Simulation summary

formula	space group	case	functional	remark	result
Ge5SiP6	Cm	2D sheet, thickness of 2 layers	PBE0@PBE	-	calculated smallest valence-to-conduction band gap at the same k-point 2.107 eV
CoIrSi2(100)	P21	film 13.7 angstroms in thickness	r²SCAN	doubtful: it includes the strain energy of another functional's geometry	specific surface energy 2.31 J/m2